Simulation summary

Formula, Space group, System, Functional, Remark, Result
a free-standing (111) film of 5 cation layers cut from polar orthorhombic (Pca21) HfO2, -, "polar axis c, with 1 × (O²⁻ added on the positive face and O²⁻ taken off on the negative face) per 45 Å² cell", one-shot HSE06 on r2SCAN+rVV10 orbitals and geometries, not checked against measurements, "Δ(E_vac − E_VBM) relative to the bare film (bulk VBM, mean of the two faces) -1.22 eV"
free h-BN monolayer in vacuum, -, "one impact of a neutral 25 eV Ne atom, incident along the normal, on a line that passes 0.71 Å from B at the top and 0.73 Å from N at the top, slab at 0 K", r2SCAN molecular dynamics, "not checked against measurements; one trajectory, not a mean", kinetic energy of the reflected neon atom 1.40 eV; ratio of outgoing to incoming kinetic energy for scattered neon 5.6 %; θ_out of reflected Ne w.r.t. the surface normal 9 degrees; deflection angle of the reflected Ne from its incoming direction 171 degrees
"hydroxylated MgO(111), with 13.1 bridging OH per nm²", -, "etch step *Mg + *OH + HCl(g) + H2O(g) → *Mg-Cl + H2O(g) + H2O(g) (HCl turning OH into H2O, with H2O as the proton's relay), 0.91 nm² cell", r2SCAN+rVV10, the saddle covers only a later part of the step; the saddle may be that of another motion, zero-point correction to the activation barrier (from an intermediate) 0.00 eV; ΔZPE (separated reactants → TS) 0.22 eV
pristine Cu2O(111), -, "Cl atom (bonded to Cu of the surface) of reacted SiCl4 (split into Cl3Si (on Cu and O) and Cl (on Cu)), coverage = 0.81/nm2", r2SCAN+rVV10, "another termination may be more stable; the surface is metastable, as it has a lower form; includes a rearrangement of the slab; other products may be lower", length of the Cl-Cu bond to the substrate 2.10 Å; z − z(top heavy atom of the adsorbate-free surface) 1.3 Å
rutile TiO2, No. 136, "ruthenium substitutional on titanium, N↑ − N↓ equivalent to 2 μB at q = 0 and 1 μB at q = -1", DD-r2SCAN, depends on the cell's size; the host also self-traps holes; such values missed their lab check, emission bandwidth at 0 K for hole capture by a center of charge -1 0.50 eV
Ti substituting for Ni at the coincidence interface of NiAl(110) with two sheets of graphene, -, "one solute atom per 1.04 nm², matched at 9:20 surface cells, rotated by 30°, graphene strained by 0.8% and -1.2%", rev-vdW-DF2, "not checked against measurements; an idealized interface, with no sites tried inside the graphene; the solute relaxes over 1 Å off that site", solute segregation energy to the energetically preferred site from a substitutional site in bulk NiAl (negative if bound) -1.29 eV
an extra W atom in amorphous Zr2Al2O7, -, "charge +3, Fermi level at mid-gap, mean over cells' lowest sites", r2SCAN+rVV10 on r2SCAN geometries, not checked against measurements; a learned potential made the glass, E_sol (ref. bulk W) 1.93 eV; solution energy relative to a free W atom -6.42 eV
amorphous Ga-Zn mixed oxide with a molar Ga-to-Zn ratio of 1:2, -, "O atom (bonded to 1 Ga and 3 Zn; 3.38 Å from the defect) at an O vacancy (charge 0; the missing O was bonded to 4 Zn; nearest metals Zn at 1.4 Å, Zn at 1.4 Å, Zn at 1.7 Å, Zn at 3.1 Å and Zn at 3.4 Å)", HSE06 on r2SCAN geometries, "such values missed their lab check; a learned potential made the glass; the sign means little, as η is near 1", C_Q(¹⁷O) -2.02 MHz
(001)-oriented polar orthorhombic ZrO2 (space group Pca2_1) between short-circuited oxygen-terminated IrO2(100) electrodes, -, "8 cation planes thick, rutile IrO2 strained to fit the film, single domain, polarization counted from cubic fluorite, polarized from bottom to top, with one O moved from the film's outermost layer into the electrode at the top interface, one per 80 Å², neutral cell, planes counted from the interface that the polarization points away from", r2SCAN+rVV10, "not checked against measurements; an electrode reconstructed; the film didn't stay uniform, so its phase and any polarization are only the starting ones", out-of-plane polar cation–anion displacement in cation layer 2 -0.04 Å; out-of-plane polar cation–anion displacement in cation layer 3 -0.01 Å; out-of-plane polar cation–anion displacement in cation layer 4 -0.02 Å; out-of-plane polar cation–anion displacement in cation layer 5 -0.02 Å; out-of-plane polar cation–anion displacement in cation layer 6 -0.01 Å; out-of-plane polar cation–anion displacement in cation layer 7 0.02 Å
α-Ga2O3, R-3c, "interstitial Mg, charge +2, no free-carrier scattering, 1e20 defects/cm³, averaged over directions", r2SCAN + T-matrix and Boltzmann transport, this method missed its lab check on dopants that give free carriers; the defect's scattering is probably a little low, k_L (T = 200 K) 20.8 W/mK; k_L (T = 400 K) 10.2 W/mK; k_L (T = 600 K) 6.90 W/mK
single Mn adatom on the Al(100) surface, -, -, transition-state theory on PBEsol with r2SCAN+rVV10's prefactor, "the same calculation in r2SCAN+rVV10 missed its lab check on barriers; the prefactor is assumed, and may be tenfold off; only a scale, as the barrier is under 3 kT", exchange rate per path with a surface atom at 250 °C 6.7e+11 s⁻¹; exchange rate per path with a surface atom at 400 °C 1.1e+12 s⁻¹
subsurface oxygen occupying an interstitial position in Al-terminated RuAl(100), -, "O coverage 9.8 atoms/nm² (7 per cell), most weakly bound atom at its most stable subsurface site within 2.15 Å of the surface, the rest staying adsorbed", rev-vdW-DF2, "the layer reconstructs the surface, and other reconstructions may be lower; metastable, as a structure with a displaced host atom lies lower", "O vib. freq. (fixed host, min. of 3 modes) 443 cm⁻¹; wavenumber ν̃ of the second highest of three localised oxygen vibrations in a static lattice 512 cm⁻¹; highest of the three O normal-mode frequencies in a rigid host 661 cm⁻¹"
palladium silicide (PdSi), No. 62, "isolated [100] wire in vacuum, 0.73 nm in diameter,, modeled as a periodic Pd8Si8 cell of 16 atoms", RPBE on rescaled r2SCAN geometries, not checked against measurements; partly reconstructed from the ideal cut, energy per atom relative to the bulk crystal at 0 K 0.566 eV per atom; surface excess energy based on nominal area at 0 K 1.10 J/m^2
"bare tetragonal SrTiO3(001), SrO-ended", -, "ordered monolayer of the phosphonic acid C18H39O3P (R-PO(OH)2 → RPO3H* + H*, R = octadecyl, H* on a surface anion), coverage 2.2 molecules nm⁻², 2 per surface cell", rev-vdW-DF2, "this kind of calculation missed its lab check; protons moved, so the layer isn't quite the equation's product; includes a rearrangement of the surface", "adlayer thickness from the outermost atom of the uncoated surface to that of the adsorbates, disregarding hydrogen 12.4 Å"
wurtzite GaN, No. 186, "complex formed by an iron substitutional on gallium and a nitrogen vacancy defect, N↑ − N↓ equivalent to 4 μB at q = 0 and 3 μB at q = -1", r²SCAN, this method missed its lab check, acceptor level (0/-1) above E_v 1.70 eV; acceptor level (0/-1) below E_c 0.66 eV
"wz-GaN:Mg,Ti with 16.7% Mg and 16.7% Ti as percentages of all cation sites", -, "(0001)-oriented film at 0% biaxial strain, single Ga32Mg8Ti8N48 special quasirandom structure, lowest unconstrained polarization-switching path found for 48 formula units", PBEsol, not checked against measurements, "transition-state energy for polarization switching, relative to the initial polar state 88.5 meV per formula unit"
hydroxyl-terminated α-Al2O3(0001) at a bridging OH coverage of 15.3 nm⁻², -, "W atom (in a molecule with no bond to the surface; bonded to 4 N) of intact adsorbed W(NtBu)2(NMe2)2, coverage = 0.73/nm2", r2SCAN on r2SCAN+rVV10 geometries, -, "Bader effective charge of tungsten in the ground state 2.42 e; Bader charge on core-ionised W, counting the hole's positive charge 2.15 e; extra electrons in the adsorbate's Bader volumes with the core hole relative to the ground state (overestimate of charge transfer) 0.06"
a free-standing (110) film of 2 cation layers cut from tetragonal (P42/nmc) ZrO2, -, "indexed on a 3.6 × 3.6 × 5.2 Å cell, in-plane lattice relaxed, with areas as cut, bare", one-shot HSE06 on r2SCAN+rVV10 orbitals and geometries, not checked against measurements, E_rel of the parent crystal (reference: bulk monoclinic P21/c) 96.6 meV per cation
W, No. 229, "Hf randomly substituted for W, c = 3.0/100 per lattice site", PBEsol, -, typical d_NN(Hf–Hf) 5.37 Å; typical d_NN(Hf→W) 2.76 Å; typical d_NN(W–W) 2.71 Å
As_Ga in the vicinity of the Al2O3/In0.5Ga0.5As(001) (As-terminated) interface, -, "5.4 Å into the In0.5Ga0.5As from interface 2, the lower As-terminated (001) face of In0.5Ga0.5As against Al2O3, at a site bonded to 4 As, Fermi level at the VBM of In0.5Ga0.5As, against grey As and α-Ga", r²SCAN, one site in one model; not checked against measurements, "formation energy, charge state +2 2.07 eV; formation energy, charge state +1 1.88 eV; formation energy, charge state 0 1.97 eV; formation energy, charge state -1 2.86 eV"
clean Si(100) p(2×2) with buckled dimers, -, "reaction SiH(NMe2)3 → SiH(NMe2)2* + NMe2* (dissociative adsorption), 1.18 nm² supercell", r2SCAN+rVV10, -, ZPE contribution to E_a (from the adsorbed state) -0.09 eV; ΔZPE (separated reactants → transition state) -0.05 eV; vibrational zero-point contribution to the adsorption energy ΔE_ads in the pre-reaction complex 0.05 eV
α-cristobalite SiO2(101) with 4.9 single silanols per nm², -, "band of the Si-O stretch of OH bonded to Si and Zr (one mode per cell) at the reacting site after the step Zr-O-H* + Hf(NMe2)4 → Zr-O-Hf(NMe2)3* + HNMe2 (earlier: ZrCl4 binds at O-H and loses Cl as HCl, then H2O replaces the grafted group's Cl with OH, releasing HCl (three times)), 1.6 nm² cell", rev-vdW-DF2, such values missed their lab check in r2SCAN+rVV10; the product may have lower forms, harm. freq. 830 cm⁻¹
"conversion of surface-bound Ir(N,N′-dimethylacetamidinato)(CO)2 into Ir(CH3NC(CH3)NCH2)(CO)2* and an adsorbed H atom on a (111) iridium surface with 23.6 coadsorbed B atoms per nm²", -, "1.61 nm² cell, Me-amd: N,N'-dimethylacetamidinate", harmonic transition-state theory on RPBE//rev-vdW-DF2, "the surface itself rearranges; the layer rearranges into a higher form than its reference, and a lower one may exist; the search may have missed a lower arrangement of the layer; the barrier may be too low, as DFT didn't follow the whole path", log10 of the rate constant of the forward reaction in s⁻¹ at 200 °C 0.8; log10 of the rate constant of the forward reaction in s⁻¹ at 300 °C 2.7; log10 of the rate constant of the forward reaction in s⁻¹ at 400 °C 4.1; log10 of the reverse reaction rate per site in s⁻¹ at unit coverages and 300 °C -12.9; log₁₀ of the surface reaction probability per collision from the gas phase at 300 °C -8.3
cubic In2O3 (space group Ia-3) in which Y replaces 1.56% of the In atoms (4.8×10²⁰ cm⁻³), -, "uncharged dopants in a regular array, each next to 6 oxygen atoms, r2SCAN lattice as before doping, point symmetry 2 at the dopant, SOC ignored", r²SCAN, "the same calculation in HSE06 missed its lab check; another form is close in energy, and other methods may prefer it", calculated change in E_g with doping (host-like valence edge to host-like conduction edge) 0.057 eV
"Si0.5Ge0.5(100) with each dimer bearing OH at its Si end and H at its Ge end, on alternating sides from dimer to dimer along the row", -, "band of the Si-O stretch of OH bonded to Si (mixed with the bend of OH bonded to Si; motion of the slab's own bonds; the higher in wavenumber of 2 such; 3 modes per cell), cell area 1.2 nm²", rev-vdW-DF2, one random arrangement of the alloy, mean harmonic wavenumber weighted by IR intensity 855 cm⁻¹
ordered Hf0.5Zr0.5O2, No. 7, "complex formed by a nitrogen substitutional on oxygen and an yttrium substitutional on zirconium, polar orthorhombic phase, Hf and Zr in alternate (001) planes, charge +1, spin 1/2, on the O site with 2 Hf and 1 Zr at a mean 2.11 Å, about C1 symmetry, nucleus: Y with 7 O at 2.15 to 3.02 Å and 1 N at 2.62 Å, part of the defect, 2.62 Å from the atom with the most spin", DD-PBE0 on HSE06 geometries, -, atomic spin population (Voronoi partitioning) 0.022 electrons
hexagonal La2O3, -, "nickel substitutional on lanthanum, N↑ − N↓ equivalent to 4 μB at q = +1 and 3 μB at q = 0", r²SCAN, the same atoms are lower as another defect; such values missed their lab check, "effective phonon energy ħΩ in charge state +1, along the +1/0 configuration coordinate 22 meV; E_rel (q = 0, from the q = +1 geometry) 0.65 eV; Huang–Rhys factor in charge state 0, starting from the geometry of charge state +1 17; effective phonon energy ħΩ in charge state 0, along the +1/0 configuration coordinate 28 meV; FWHM at 0 K of the luminescence from electron capture by a centre of charge +1 0.42 eV"
sublimation 1/2 Ti2(C8H14NO2)2(OiPr)6(s) → TiC17H35NO5(g) (C8H14NO2 has SMILES COCCN=C(C)C=C(C)[O-]), -, "hypothetical molecular solid isotypic with the zirconium analogue, P-1, Z(primitive) = 1", rev-vdW-DF2, "this method missed its lab check on differences between like compounds; probably too high, as the crystal has no thermal expansion or disorder; a very soft mode may overstate the entropy and pressure", "ΔS_subl (T = 298 K, P = 1 bar) 342 J/(mol K)"
gaseous BMe(OH)2, -, name: dihydroxy(methyl)borane, binary-encounter-Bethe (BEB) theory on G0W0 levels//ωB97X-D3(BJ), not checked against measurements, total EI cross section (200 eV) 7.13 Å²; total EI cross section (500 eV) 4.34 Å²; total EI cross section (1000 eV) 2.67 Å²
amorphous In-Zn mixed oxide with a molar In-to-Zn ratio of 2:1, -, "H atom (neighbours In at 1.76 Å (which has 5 O), Zn at 1.84 Å (4 O); nearest O at 2.27 and 2.52 Å) at an O vacancy holding one H (charge -1; as H on metal; the missing O was bonded to 3 In and 1 Zn; nearest metals In at 1.9 Å, In at 2.1 Å, In at 2.6 Å, Zn at 2.7 Å and In at 2.9 Å)", LAK on r2SCAN geometries, "such values missed their lab check, which had only other elements; a learned potential made the glass; it may ionize in a larger cell; metals trap two of the electrons, and in HSE06 such forms are almost never as stable as charge +1", electric quadrupole coupling constant C_Q of the ²H nucleus 0.053 MHz; quadrupolar asymmetry parameter η_Q 0.33
amorphous Ta2O5 surface with OH at an areal density of 4.7 nm⁻², -, "surface O atom (bonded to H and Ta, and to Ti of the adsorbate; 1.1 Å below the adsorbate-free surface's top heavy atom) beside the adsorbed product of the step O-Ti(NMe2)3* + H2O → O-Ti(NMe2)2(OH)* + HNMe2 (earlier: Ti(NMe2)4 binds at O-H and loses NMe2 as HNMe2), coverage = 0.79/nm2", HSE06 ΔSCF on r2SCAN+rVV10 geometries, "its lab check passed, but had no case like this; one small patch, and a learned potential made the glass; the surface is metastable, as it has a lower form; the product may have lower forms", "O 1s core-level binding energy (CLBE, from the surface's pre-adsorption vacuum level, aligned to one measured peak) 536.45 eV; binding energy offset of the oxygen 1s photoemission peak from the substrate's own peak 1.13 eV"
CdTe (F-43m) with Na on 1.56% of the Cd sites (2.3×10²⁰ cm⁻³), -, "periodic array of neutral dopants, at the undoped r2SCAN+rVV10 lattice, no spin-orbit coupling", r²SCAN, the same calculation in HSE06 missed its lab check, absorption-edge blueshift 0.173 eV; optical effective mass of the valence-band holes 0.638 m_e; bare free-carrier plasmon energy 0.698 eV